Simulation summary

We ran GW (G0W0@HSE06) on tetragonal NaLiTeO₄ (space group No. 82) (+2.4% strain applied along the [110] axis) and found that its computed minimum direct energy gap is 7.092 eV.

When rhombohedral Ga₃Al₂As₄Sb (space group No. 160) is calculated with r²SCAN+D3(BJ) (remark: doubtful: it includes the strain energy of another functional's geometry), the formation energy per atom is -0.4 eV per atom.

We ran SOGGA11 on Cd9InSb2 (space group P-3m1) and found that its electronic density of states near the Fermi level (within about 0.4 eV) is 0.355 states/eV per atom.

We ran DFT-HSE06 on monoclinic Y₂Se₃ (yttrium(III) selenide) (space group No. 12) and found that its computed band gap Eg is 2.0 eV.

When orthorhombic Be₂HgSSe₂ (space group No. 36) is calculated with PBE0 (remark: without LO-TO splitting), the highest Γ-point phonon frequency is 533 cm⁻¹.

When cubic HfRu₃B (space group No. 221) is calculated with MS2, the formation energy per atom is -0.4 eV per atom.

When Ag3AuTeSe (space group R3) (-0.8% biaxial strain in the (0001) plane) is calculated with DFT-HSE06, the unit-cell edge length a is 7.554 Å, the c-axis lattice parameter is 8.769 Å, the mass density is 8.359 g/cm³, the average nearest-neighbor distance is 2.638 Å, the minimum first-shell distance around Ag is 2.751 Å and the largest Ag–ligand distance in the first coordination shell is 3.045 Å.

We ran HISS+SOC on AgAlO2 (space group Pna21) (-1.2% biaxial strain in the (001) plane) and found that its computed minimum direct energy gap is 3.429 eV.

We ran PET-OMat-S (machine-learned potential) on rhombohedral Ba₂ZnCuAl₆ (space group No. 166) and found that its atomic volume is 23 Å^3/atom.

When cubic NbIrPb (space group No. 216) is calculated with DFT-PBEsol, the Hill shear modulus is 58.86 GPa, the Young's modulus E in the Hill approximation is 158.9 GPa, the elastic constant C11 is 255.0 GPa, the elastic constant C12 is 136.1 GPa and the elastic constant C44 is 58.45 GPa.

When Sb2SSeTe (space group P21/m) is calculated with HSE06+D3(BJ), the computed minimum direct energy gap is 0.389 eV.

When MgAg2SiTe4 (space group I-4) is calculated with DFT-r2SCAN, the εs is 10.

We ran DFT (LDA) on rhombohedral Sr₅In (space group No. 155) (remark: doubtful: it includes the strain energy of another functional's geometry) and found that its formation energy per atom is 0.0 eV per atom.

We ran DFT-PBEsol on rhombohedral Ga₂Sc₂AlN₅ (space group No. 160) (P = 12 GPa) and found that its atomic volume is 9 Å^3/atom.

When BaScAgS2Se (space group Cmcm) (at 2 GPa) is calculated with r²SCAN+D3(BJ)-ATM+SOC, the atomic volume is 23 Å^3/atom.

We ran PBEsol+D3(BJ) on hexagonal YTeF (space group No. 186) and found that its computed minimum direct energy gap is 1.285 eV.